GGA-PBEsol run on Q³ α-cristobalite SiO2(101) surface (4.9 SiOH nm⁻²), band of the rock of CH3 bonded to Si (the highest in wavenumber of 3 such; 3 modes per cell) at the reacting site before the step O-SiMe3* + SiH2(NEt2)2 → O-SiH2(NEt2)* + SiMe3(NEt2) (earlier: SiMe3(NMe2) binds at O-H and loses NMe2 as HNMe2), cell area 1.6 nm² (remark: such values missed their lab check in r2SCAN+rVV10) finished: harmonic wavenumber (intensity-weighted mean) = 831 cm-1